First-principles data

Calculations on a freestanding (100)-oriented tetragonal HfO2 (P42/nmc) thin film with a thickness of 8 cation layers (indexed on a 3.6 × 3.6 × 5.2 Å cell, with 4 H2O taken up on each face per 37 Å² cell) with r2SCAN+rVV10 (remark: not checked against measurements; it may have no barrier to the lower form; some molecules are loosely bound and turn easily; sensitive to the arrangement of H; only metastable) yield a layer-averaged cation Bader charge (cation layer 7, numbered from the side with the higher vacuum level) of 2.68 e and a layer-averaged cation Bader charge (cation layer 8, numbered from the side with the higher vacuum level) of 2.64 e.
Calculations on V_Si in disilicon dinitride oxide [Cmc2_1, No. 36] (charge +1, spin 1/2, about C1 symmetry, nucleus: O with 1 Si at 1.64 Å, with the most spin) with r2SCAN on HSE06 geometries (remark: the state is in doubt) yield an eQV_zz/h at the ¹⁷O nucleus of -12.1 MHz and a Voronoi atomic spin population ρ of 0.735 electrons.
Calculations on tricarbonyl(trimethylenemethane)ruthenium adsorbed on a full inhibitor layer of benzoic acid (bound by PhCOOH + NH2* → C7H5O2* + NH3; 4.3 per nm²) on a-Si3N4 slab terminated by NH2 (4.3 nm⁻²) and NH (4.3 nm⁻²) (1.16 nm² cell) with HSE06-D3(BJ)//r2SCAN+rVV10 (remark: not checked against measurements; one patch of a glass that a learned potential made; the slab has a lower form) yield an energy of molecular adsorption, with negative values meaning bound of -0.54 eV.
Calculations on Au_Ga in IGZO [P2/m, No. 10] (Ga and Zn ordered in rows, charge +1, spin 1/2, about Cs symmetry, nucleus: In with 6 O at 2.13 to 2.23 Å, 4.85 Å from the atom with the most spin, mean of 2 alike) with hybrid DFT (HSE06) (remark: the isotropic part lacks core polarization) yield an A(¹¹⁵In) principal value (smallest in magnitude) of -4.08 MHz, a ¹¹⁵In A-tensor principal component (middle in magnitude) of -4.87 MHz and an A(¹¹⁵In) principal value (largest in magnitude) of -4.96 MHz.
With r2SCAN+rVV10, we obtain for a surface Ti atom (bonded to 5 N, and to O of the adsorbate; 0.1 Å above the adsorbate-free surface's top heavy atom) beside intact adsorbed NO on bare TiN(100) (coverage 0.86 per nm²) a smallest bonded Ti–N distance of 2.14 Å, a distance from Ti to its farthest bonded N neighbor of 2.27 Å and a d(Ti–O_ads) of 1.95 Å.
With LC-ωPBE-D3(BJ)/SMD//B3LYP-D4, we obtain for HOCl + Si(OH)(SiH3)3 → HCl + Si(OH)(SiH3)2(OSiH3) (in water) (undissociated molecules at 1 mol/L in pure water, no explicit solvent) (remark: checked against only a few measurements) a free-energy change ΔG from reactants to products at 25 °C of -425.1 kJ/mol.
Calculations on the reaction O-H* + Ti(NMe2)4 → O-Ti(NMe2)3* + HNMe2 (Ti(NMe2)4 = tetrakis(dimethylamido)titanium) on amorphous SiO2 with 4.1×10¹⁴ OH/cm² (1.45 nm² cell, gas at 10 Pa) with transition-state theory on optB88-vdW//r2SCAN+rVV10 (remark: r2SCAN+rVV10 missed its lab check on sticking probabilities; a higher saddle may lie on the way; an unconfirmed saddle; one patch of a glass that a learned potential made; the saddle may be that of another motion; the slab has a lower form; with estimated vibrations) yield a log10 of the net rate per site in s⁻¹ at 150 °C, ignoring competing reactions of 4.2, a log10 of the net rate per site in s⁻¹ at 250 °C, ignoring competing reactions of 4.2, a log10 of the net rate per site in s⁻¹ at 350 °C, ignoring competing reactions of 4.1 and a log10 of the net rate per site in s⁻¹ at 450 °C, ignoring competing reactions of 3.9.
Calculations on the B–vacancy complex in cobalt [P6_3/mmc, No. 194] (ferromagnetic, B next to 12 Co) with RPBE yield a smallest ħω of the three localized B modes in a rigid host lattice of 14 meV, a second-lowest of the three local vibrational mode energies of B (host atoms fixed) of 14 meV and an energy of the highest of the three local vibrational modes of B in a frozen host lattice of 21 meV.
Calculations on the gas-phase dissociative electron attachment e⁻ + Ag(allyl) → Ag⁻ + allyl with ωB97M-V//ωB97X-D3(BJ) (remark: not checked against measurements) yield a thermochemical threshold at 0 K of 0.17 eV.
Calculations on Al(CH3)2Cl adsorbed on the Mo (111) facet with optB88-vdW//rev-vdW-DF2 (remark: the same calculation in rev-vdW-DF2 missed its lab check) yield an adsorbate binding energy (negative = attractive) of -3.14 eV and a formation energy referenced to solid Al and gas-phase CH4, HCl and H2 of -3.21 eV.
Calculations on tetragonal (P42/nmc) HfO2 with La on 6.25% of the cation sites and compensating vacancies on 1.56% of the O sites (clamped to the polar phase's (111) plane at -2% biaxial strain, in its own lowest orientation, one quasi-random Hf30La2O63 cell) with DFT (LDA) (remark: not checked against measurements; the tetragonal cell is distorted, and is tetragonal only on average) yield a shortest pseudocubic lattice parameter of 5.031 Å, an intermediate edge length of the pseudocubic cell of 5.056 Å and a length of the longest pseudocubic cell edge of 5.101 Å.
Calculations on nickel monosilicide [Pnma, No. 62] (MnP-type structure, axes b < a < c, in tension along [001], other stresses relaxed) with DFT (r2SCAN) (remark: not well converged with the k-mesh, so an early peak may not be real) yield a tensile Cauchy stress σ at a strain of 14% of 14.9 GPa, a tensile Cauchy stress σ at a strain of 15% of 14.9 GPa, a tensile Cauchy stress σ at a strain of 15.3% of 14.6 GPa, a tensile Cauchy stress σ at a strain of 15.6% of 14.6 GPa, a tensile Cauchy stress σ at a strain of 16.2% of 13.4 GPa and a tensile Cauchy stress σ at a strain of 17.5% of 0.27 GPa.